| Formula | Theory | Remark | Formation energy relative to CH4(g), NH3(g), SiH4(g) and H2(g) [eV] |
|---|---|---|---|
| SiHN(CH3)2 adsorbed on Mo(110) | r2SCAN+rVV10//rev-vdW-DF2 | the same calculation in rev-vdW-DF2 missed its lab check | -0.56 |